Computed values

Within PBEsol+U, chromium(II) fluoride (CrF₂) (space group P2₁/c, no. 14) is found to have a largest spin moment on one atom of 3.110 μB. In the lab, CrF2 (P21/c) shows an ordered moment of 4 μB (distorted rutile, for Cr).